Simulation summary

Formula & Symmetry & System & Theory & Remark & Result \\
\hline
hexagonal InGaO3 & P63/mmc & Lu substituting for In, 1 in 6 & HSE06 & - & ΔE_sub -4.94 eV \\
Ni2PtF8 & - & film, in (001) orientation,, thickness ≈ 8 Å, indices referred to the ordered cell, Cl substituted for the outermost F & GGA-PBEsol & - & net magnetic moment μ 0.36 μB/atom \\
ordered Cd0.5Zn0.5Se0.875Te0.125 & Pm, #6 & Te_Cd (q = 0) defect (site 2 of 4), vs. pure elements, 32 atoms/cell & r2SCAN+D3(BJ)-ATM & - & defect formation energy 3.12 eV \\
SrZnBiF & P4/nmm, #129 & Se_Bi defect, on 1 of 8 sublattice sites & r²SCAN & doubtful & ΔE_sub -0.92 eV \\
Fe3Ni7 & C2/m, #12 & - & PET-OMat-S (machine-learned potential) & - & G_H 89.47 GPa; aggregate Young's modulus Y (VRH) 228.0 GPa; ν (Hill average) 0.274; aggregate compressional wave velocity V_P 5.752 km/s; aggregate shear-wave velocity V_S 3.209 km/s; Debye temperature Θ_D from the average sound velocity 477.5 K \\
Ti3Cu2O & P4132 & (001) surface, 10.0 Å film & GGA-PBEsol & - & work function 3.88 eV \\
ScInS3 & Cmc2_1, #36 & - & LDA & - & calculated energy band gap 1.58 eV \\
Ca2MgS3 & P-3m1, #164 & Li_Mg defect, on 1 of 4 sublattice sites & MACE-MPA-0 (machine-learned potential) & - & ΔE_sub 1.06 eV \\
PdBiTe & P213 & (001) surface, 13.3 Å film & r²SCAN & - & surface energy γ 0.45 J/m^2 \\
BaPdZn2 & R3m, #160 & - & MACE-MPA-0 (machine-learned potential) & - & G_H 16.08 GPa; aggregate Young's modulus Y (VRH) 42.52 GPa; elastic modulus C11 84.75 GPa; elastic modulus C12 45.52 GPa; elastic modulus C13 13.81 GPa; elastic modulus C33 59.32 GPa \\
FrAgSnF6 & P312, #149 & - & GGA-PBEsol & - & formation enthalpy -2.26 eV atom⁻¹ \\
nickel(IV) fluoride & P-1, #2 & O_F defect (3-fold site), on 1 of 28 sublattice sites & HSE12 & - & calculated E_LUMO − E_HOMO 3.698 eV; total spin magnetic moment of the cell 15 Bohr magnetons; highest spin magnetic moment among all atomic sites 1.845 Bohr magnetons \\